Calculated properties

Compound  Theory  Remark  Result
isolated Co adatom on Co(0001) with in-surface Zn at a concentration of 1/4 ML  RPBE  not checked against measurements; the added element's arrangement is assumed  hopping diffusion barrier in the easiest direction 0.780 eV
single Mo atom adsorbed on a pseudomorphic Rh bilayer on Ir(111)  r²SCAN+rVV10  not checked against measurements; the slab's magnetism may be an artefact; the added element's arrangement is assumed  hopping diffusion barrier in the easiest direction 0.511 eV
single Co adatom on one pseudomorphic layer of Ru grown on Ta(110)  r²SCAN+rVV10  not checked against measurements; it's partly embedded in the top layer; functionals disagree on its spin; the slab's magnetism may be an artefact; the clean slab's structure differs between functionals; the added element's arrangement is assumed  hopping diffusion barrier in the easiest direction 0.595 eV
isolated Mo adatom on Cu(100) with 25% Ru in the top layer  GGA-PBEsol  not checked against measurements; the adatom is metastable, as it's lower once it enters or rearranges the surface; it may sink or react before it hops; the added element's arrangement is assumed  hopping diffusion barrier in the easiest direction 1.041 eV; barrier for exchange with a surface atom 0.340 eV
single Ta atom adsorbed on Ti(0001)  GGA-PBEsol  the same calculation in r2SCAN+rVV10 missed its lab check on barriers; the program warned about an electronic state  hopping diffusion barrier in the easiest direction 0.064 eV
a single Rh adatom on Rh(111) with a quarter monolayer of Cl  GGA-PBEsol  not checked against measurements; the added element's arrangement is assumed  hopping diffusion barrier in the easiest direction 0.456 eV
single Ru atom adsorbed on Pt(111)  r²SCAN+rVV10  this method missed its lab check on barriers  hopping diffusion barrier in the easiest direction 0.251 eV
isolated Ru adatom on two pseudomorphic Cu layers grown on Ru(0001)  GGA-PBEsol  not checked against measurements; the adatom is metastable, as it's lower once it enters or rearranges the surface; the added element's arrangement is assumed  hopping diffusion barrier in the easiest direction 0.392 eV; barrier for exchange with a surface atom 0.189 eV
a single Rh adatom on bare GaAs(110)  rev-vdW-DF2  the same calculation in r2SCAN+rVV10 missed its lab check on barriers; it lies within the top layers, so is no ordinary adatom  hopping diffusion barrier in the easiest direction 0.863 eV; hopping diffusion barrier in the second easiest direction 1.760 eV
isolated Ru adatom on Mo(110) with 25% Cr in the top layer  RPBE  not checked against measurements; the added element's arrangement is assumed  hopping diffusion barrier in the easiest direction 0.861 eV; barrier for exchange with a surface atom 1.939 eV
single Ni adatom on clean TiN(100)  RPBE  the same calculation in r2SCAN+rVV10 missed its lab check on barriers; the program warned about an electronic state  hopping diffusion barrier in the easiest direction 0.416 eV
single Ni adatom on monolayer MoS2 under 1.5% of biaxial tension  GGA-PBEsol  the same calculation in r2SCAN+rVV10 missed its lab check on barriers  hopping diffusion barrier in the easiest direction 0.869 eV
homoepitaxial Ag adatom on Ag(100)  RPBE  the same calculation in r2SCAN+rVV10 missed its lab check on barriers  hopping diffusion barrier in the easiest direction 0.398 eV; barrier for exchange with a surface atom 0.532 eV
isolated iridium adatom on the clean (0001) face of alpha-phase Al₂O₃  HSE06//r²SCAN+rVV10  the same calculation in r2SCAN+rVV10 missed its lab check on barriers; assumes that the spin changes freely along the path  hopping diffusion barrier in the easiest direction 0.367 eV
single W adatom on clean GaN(101̄0)  rev-vdW-DF2  the same calculation in r2SCAN+rVV10 missed its lab check on barriers; the adatom is metastable, as it's lower once it enters or rearranges the surface; it may sink or react before it hops; assumes that the spin changes freely along the path; functionals disagree on its spin  hopping diffusion barrier in the easiest direction 1.542 eV; hopping diffusion barrier in the second easiest direction 3.658 eV
single Ru adatom on bare wurtzite ZnO(10-10)  GGA-PBEsol  the same calculation in r2SCAN+rVV10 missed its lab check on barriers; a lower route may have been missed; the adatom is metastable, as it's lower once it enters or rearranges the surface; it may sink or react before it hops; assumes that the spin changes freely along the path; functionals disagree on its spin  hopping diffusion barrier in the easiest direction 0.420 eV; hopping diffusion barrier in the second easiest direction 1.267 eV
a single Ru adatom on one layer of pseudomorphic Ta on W(110)  r²SCAN+rVV10  not checked against measurements; the added element's arrangement is assumed  hopping diffusion barrier in the easiest direction 0.722 eV
graphene-supported single Ge adatom  r²SCAN+rVV10  this method missed its lab check on barriers  hopping diffusion barrier in the easiest direction 0.010 eV
isolated Ge atom on H–Si(111) with one H bonded to every outermost Si atom  HSE06//r²SCAN+rVV10  the same calculation in r2SCAN+rVV10 missed its lab check on barriers; it has partly or wholly broken a bond of the surface  hopping diffusion barrier in the easiest direction 1.138 eV
single Ag adatom on a WSe₂ monolayer  GGA-PBEsol  the same calculation in r2SCAN+rVV10 missed its lab check on barriers  hopping diffusion barrier in the easiest direction 0.076 eV
single Rh adatom on clean MgO(100)  rev-vdW-DF2  the same calculation in r2SCAN+rVV10 missed its lab check on barriers  hopping diffusion barrier in the easiest direction 0.138 eV